Calculated properties

bare TiN(100) vs. a-SiO<sub>2</sub>, σ(OH) = 4.1 nm⁻², initial uptake of Mo(C6H6)2 after the inhibitor aniline (100 Pa; a layer with a one-molecule gap in each cell wherever it stays), precursor at 10 Pa by transition-state theory on optB88-vdW//r2SCAN+rVV10 (no better than guessing on published processes) (remark: r2SCAN+rVV10 missed its lab check on sticking probabilities; first steps on ideal surfaces, not a film's selectivity; one patch of a glass that a learned potential made; the limits are for a further step that takes 1 s or no time; the slab has a lower form; this approach missed its lab check on selectivity; uptake on SiO2 may be too low; uptake on TiN(100) is rough) => lower limit of log10 of the uptake rate on TiN(100) over that on SiO<sub>2</sub> at 150 °C -5.8, lower limit of log10 of the uptake rate on TiN(100) over that on SiO<sub>2</sub> at 250 °C -4.7, lower limit of log10 of the uptake rate on TiN(100) over that on SiO<sub>2</sub> at 350 °C -4.0, upper estimate of the log10 relative uptake rate, TiN (100) versus SiO<sub>2</sub>, at 150 °C -2.4, upper estimate of the log10 relative uptake rate, TiN (100) versus SiO<sub>2</sub>, at 250 °C 1.0, upper estimate of the log10 relative uptake rate, TiN (100) versus SiO<sub>2</sub>, at 350 °C 3.1